Formula	Space group	Case	Functional	Remark	Result	experimental value
IrIn<sub>2</sub>BiO<sub>8</sub>	Cmmm, #65	-0.8% (001) biaxial strain	BEEF-vdW	-	average DOS within approximately ±0.4 eV of the Fermi level 0.205 states/eV per atom; spin polarization near the Fermi level 21.38 %; largest local spin magnetic moment μ<sub>spin</sub> 1.001 μ_B	-
Rb<sub>2</sub>CuAuCl<sub>2</sub>Br<sub>4</sub>	I4/mmm, #139	under 1.5 GPa pressure	HSE06	-	unit-cell edge length a 7.426 Å; lattice constant c 10.55 Å; ρ 4.692 g/cc; mean NN distance 2.620 Å; relative volume variation -8.903 %	-
Ge<sub>3</sub>Si<sub>3</sub>C<sub>2</sub>	Pmm2, #25	-	SCAN	-	photon energy at which the absorption coefficient reaches 10 μm⁻¹ 2.356 eV; reflectance at 589 nm 34.42 %; n(589 nm) 3.803; imaginary part of the refractive index at 589 nm 0.361; n(193 nm) 1.546; imaginary part of the refractive index at 193 nm 2.952	-
Co<sub>2</sub>Rh<sub>3</sub>Al<sub>4</sub>	Pmmm, #47	-	PET-OMat-S (machine-learned potential)	without LO-TO splitting	highest phonon wavenumber at q = 0 (without LO–TO splitting) 375 cm⁻¹	-
MgBeSnPbAs<sub>4</sub>	C2, #5	ordered C2 structure	r2SCAN	doubtful: it includes the strain energy of another functional's geometry	formation energy per atom -0.3 eV per atom	-
CrPt<sub>3</sub>	I4/mmm, #139	-	SevenNet-l3i5 (machine-learned potential)	-	K<sub>0</sub> 233 GPa	-
BaZnCdGa2	Imm2	on the lattice of BaZnInGa2	HSE06	-	K<sub>0</sub> 44 GPa	-
PtSn3S6Se2	C2	-	LDA	doubtful	electron effective mass 0.40 m_e	-
V<sub>2</sub>PtPdGa<sub>2</sub>	P-6m2, #187	-	SevenNet-l3i5 (machine-learned potential)	not the ground state	G<sub>VRH</sub> 14.08 GPa; Young's modulus (Voigt–Reuss–Hill average) 41.20 GPa; C11 233.3 GPa; C12 232.3 GPa; C13 119.4 GPa; C33 266.9 GPa	-
Sn<sub>3</sub>Zn<sub>3</sub>Se<sub>5</sub>Te	P4mm, #99	-	r2SCAN	-	formation energy per atom -0.4 eV per atom	-
ZrSiC<sub>2</sub>	P3m1, #156	+1.5% (0001) biaxial strain, out-of-plane dimension fixed	r2SCAN	-	direction-averaged hole mass m<sub>h</sub> (harmonic mean) 0.409 m_e; strain energy E<sub>s</sub> 6.672 meV per atom; average of the two in-plane principal stresses (tension taken as positive) 5.254 GPa	-
Pb<sub>2</sub>HgSe<sub>2</sub>Cl<sub>2</sub>	C2/m, #12	at the lattice parameters of Pb<sub>2</sub>HgS<sub>2</sub>Cl<sub>2</sub>	r2SCAN	-	electron effective mass 0.53 m_e	-
γ-Si<sub>3</sub>N<sub>4</sub>	Fd-3m, #227	-	HSE06	-	electron effective mass 0.37 m_e	Si3N4 (amorphous): electron mass = 0.5 m_e (film, approximate value)
Pd<sub>2</sub>Au<sub>5</sub>AgHg	P-1, #2	ordered, space group P-1, 0% unlike pairs	PET-MAD-S 1.6 (machine-learned potential)	-	V/N 17 Å³ per atom	-
AuAg4CuSn4	Pm	+2% biaxial strain in the (001) plane	MACE-MPA-0 (machine-learned potential)	-	strain energy E<sub>s</sub> 2.466 meV per atom; average of the two in-plane principal stresses (tension taken as positive) 0.894 GPa	-
YV<sub>2</sub>Ru<sub>3</sub>	P4/mmm, #123	under 3 GPa pressure	r2SCAN	doubtful: the average over energy may be far from the value at the Fermi level itself, and can even change the other way	average DOS within approximately ±0.2 eV of the Fermi level 0.778 states/eV per atom	-
Cd<sub>2</sub>SSe	-	two-dimensional (2D) nanosheet	WC	doubtful: it includes the strain energy of another functional's geometry	formation energy per atom -0.4 eV per atom	-
Ti<sub>3</sub>Ir<sub>2</sub>NiZn<sub>2</sub>Si	Amm2, #38	-	SevenNet-l3i5 (machine-learned potential)	-	wavenumber of the lowest-lying optical phonon at the Brillouin zone centre (negative if imaginary) 76.71 cm⁻¹	-
Mo<sub>2</sub>IrAg<sub>2</sub>Pt<sub>3</sub>	Pmm2, #25	-	PET-OMat-S (machine-learned potential)	without LO-TO splitting	highest phonon wavenumber at q = 0 (without LO–TO splitting) 203 cm⁻¹	-
gray As	R-3m	+2.4% biaxial strain in the (0001) plane, other dimensions held	PBEsol+D3(BJ)	-	computed energy gap 0.0 eV	unstrained As (grey amorphous): band gap = 1.2 eV (300 K)
C<sub>2</sub>Cl<sub>4</sub>N<sub>3</sub>P	Cmcm, #63	under 1 GPa pressure	HSE06+D3	doubtful	electron effective mass 3.40 m_e	-
PbS	P6<sub>3</sub>mc, #186	-	HSE06	-	computed energy gap 0.9 eV	PbS (Fm-3m): band gap = 0.42 eV (300 K)
Mg<sub>7</sub>S<sub>5</sub>Se<sub>2</sub>	R-3m, #166	-2.4% (0001) biaxial strain	PBEsol	-	V/N 18 Å³ per atom	-
In<sub>2</sub>SnSe<sub>3</sub>	P2<sub>1</sub>/m, #11	-	TPSS	-	computed energy gap 0.0 eV	-